DFT results

crystal & symmetry & case & method & calculated smallest direct gap [eV] \\
\hline
Mg$_{2}$O$_{3}$Zn & I4/mmm & +1.6% uniaxial strain along [001] & hybrid DFT (HSE06) & 5.080 \\